First-principles data

DFT-PBEsol predicts that hexagonal Co6WTa in P-6m2 has an average DOS within approximately ±0.2 eV of the Fermi level of 0.954 states/eV per atom.

WC predicts that fcc Au has an average DOS within approximately ±0.2 eV of the Fermi level of 0.294 states/eV per atom and an average Fermi velocity of 13.14 10⁵ m/s.

DFT-PBE predicts that Co2ZrSnH6 in Amm2 (spins ferromagnetic) has an average DOS within approximately ±0.2 eV of the Fermi level of 0.464 states/eV per atom and a spin polarization around the Fermi energy of -3.95 %.

DFT-PBE predicts that Fe8CN in Fm-3m has an average DOS within approximately ±0.2 eV of the Fermi level of 1.236 states/eV per atom, a spin polarization around the Fermi energy of -30.79 % and a largest atomic spin magnetic moment of 3.027 μ_B.

AM05 predicts that face-centered cubic Ti (at 2 GPa) has an average DOS within approximately ±0.2 eV of the Fermi level of 1.689 states/eV per atom and an average Fermi velocity of 3.440 10⁵ m/s.

PW91 predicts that PdAu2In3 in P3m1 (remark: doubtful) has an average DOS within approximately ±0.2 eV of the Fermi level of 0.315 states/eV per atom.

AM05 predicts that a sheet of SrZrTe6 (+0.75% biaxial strain in its plane) has an average DOS within approximately ±0.2 eV of the Fermi level of 0.401 states/eV per atom.

DFT-PBEsol gives tetragonal PbYPS in P4/mmm an average DOS within approximately ±0.2 eV of the Fermi level of 0.057 states/eV per atom.

DFT-PBE predicts that trigonal Cr2Hf4CN in P-3m1 has an average DOS within approximately ±0.2 eV of the Fermi level of 0.612 states/eV per atom, a spin polarization around the Fermi energy of 1.66 % and a largest atomic spin magnetic moment of 2.503 μ_B.

DFT-PBE predicts that tetragonal In2NAs in P-4m2 has an average DOS within approximately ±0.2 eV of the Fermi level of 0.144 states/eV per atom.

DFT-PBE gives tetragonal NiCoSi2 in P4mm (on the lattice of PtNiSi2) an average DOS within approximately ±0.2 eV of the Fermi level of 0.547 states/eV per atom and an average Fermi velocity of 3.071 10⁵ m/s.

DFT (r2SCAN) predicts that monoclinic Mo2WHfN4 in C2/m (+3% biaxial strain in the (001) plane) has an average DOS within approximately ±0.2 eV of the Fermi level of 0.358 states/eV per atom, a strain energy per atom of 40.83 meV/atom and a mean in-plane normal stress in the tension-positive convention of 19.87 GPa.

revTPSS gives IrPtSi2 in P21/m (+1.5% biaxial strain in the (001) plane) an average DOS within approximately ±0.2 eV of the Fermi level of 0.144 states/eV per atom.

DFT-PBE predicts that TiTaGe2 in Pmm2 (on the lattice of TiTaSi2) has an average DOS within approximately ±0.2 eV of the Fermi level of 0.519 states/eV per atom and an average Fermi velocity of 5.372 10⁵ m/s.

DFT-PBE gives AuCuSn8 in C222 (+1.6% uniaxial strain along [010], other dimensions held) (remark: doubtful) an average DOS within approximately ±0.2 eV of the Fermi level of 0.494 states/eV per atom.

vdW-DF-cx gives trigonal Ge2SbGaTe5 in P3m1 (-1% biaxial strain in the (0001) plane) an average DOS within approximately ±0.2 eV of the Fermi level of 0.314 states/eV per atom.